Calculated properties

Calculations on In3W4Se11 (P321) (carriers: holes) with HSE06 with spin-orbit coupling where it matters, at 300 K yield a hole density-of-states effective mass (HSE06) of 1.26 m₀. With HSE06 with spin-orbit coupling where it matters, at 300 K, we obtain for chalcopyrite MgGeP<sub>2</sub> a hole density-of-states effective mass (HSE06) of 0.42 m₀. Calculations on ordered Cd<sub>0.2</sub>Zn<sub>0.8</sub>Te (P3m1) with HSE06 with spin-orbit coupling where it matters, at 300 K yield a hole density-of-states effective mass (HSE06) of 0.44 m₀. With HSE06 with spin-orbit coupling where it matters, at 300 K, we obtain for Al<sub>4</sub>CaSrTe<sub>8</sub> (P422) (carriers: holes) a hole density-of-states effective mass (HSE06) of 0.78 m₀.